DFT results

InGaS3 (P61) / PET-OMat-S (machine-learned potential) / formation energy -0.64 eV/atom
monoclinic ReW$_{2}$S$_{4}$Se$_{2}$ (Cm, monoclinic), isolated sheet, 1L nanosheet / PET-OMAD-S (machine-learned potential) (remark: doubtful: it includes the strain energy of another functional's geometry) / formation energy -0.62 eV/atom
Ag3ICl2Br6 (C2/m) / r²SCAN+D3(BJ) (remark: doubtful: it includes the strain energy of another functional's geometry) / formation energy -0.39 eV/atom
cubic chromium silver selenide CrAg$_{3}$Se$_{4}$ (P$\bar{4}$3m, cubic) / vdW-DF (remark: doubtful: it includes the strain energy of another functional's geometry) / formation energy -0.07 eV/atom
trigonal SnMo$_{3}$S$_{7}$Te (P3m1, trigonal) / mBEEF (remark: doubtful: it includes the strain energy of another functional's geometry) / formation energy -0.49 eV/atom
hexagonal intermetallic Mg$_{4}$In$_{3}$ (P6$_{3}$/m, hexagonal) / TM (remark: doubtful: it includes the strain energy of another functional's geometry) / formation energy -0.07 eV/atom
orthorhombic intermetallic Ag$_{2}$Cu (Fmmm, orthorhombic) / SevenNet-l3i5 (machine-learned potential) / formation energy 0.02 eV/atom
monoclinic cesium lead bromide Cs$_{2}$PbBr$_{4}$ (C2/m, monoclinic) / LDA (remark: doubtful: it includes the strain energy of another functional's geometry) / formation energy -1.66 eV/atom
rhombohedral Ga$_{2}$CaB$_{2}$O$_{7}$ (R$\bar{3}$c, rhombohedral) / SCAN (remark: doubtful: it includes the strain energy of another functional's geometry) / formation energy -2.58 eV/atom
hexagonal niobium iron arsenide Nb$_{6}$FeAs$_{2}$ (P$\bar{6}$2m, hexagonal) / r²SCAN+rVV10 / formation energy -0.40 eV/atom
tetragonal manganese copper cobalt selenide Mn$_{2}$CuCoSe$_{4}$ (P$\bar{4}$2m, tetragonal) / GGA-PBEsol (remark: doubtful) / formation energy -0.27 eV/atom
monoclinic Hf$_{8}$C$_{2}$N$_{3}$ (C2/m, monoclinic) / r²SCAN+SOC (remark: doubtful: it includes the strain energy of another functional's geometry) / formation energy -1.23 eV/atom
MoGeSi (P4/nmm) / LDA (remark: doubtful: it includes the strain energy of another functional's geometry) / formation energy -0.35 eV/atom
rhombohedral Pb$_{4}$SSe$_{2}$Te (R3m, rhombohedral) / PET-OMat-S (machine-learned potential) / formation energy -0.51 eV/atom
trigonal W$_{6}$V$_{2}$CN$_{7}$ (P3m1, trigonal) / SCAN+rVV10 (remark: doubtful: it includes the strain energy of another functional's geometry) / formation energy -0.51 eV/atom
hexagonal intermetallic VSn$_{2}$ (P6$_{4}$22, hexagonal) / PET-OMat-S (machine-learned potential) / formation energy 0.17 eV/atom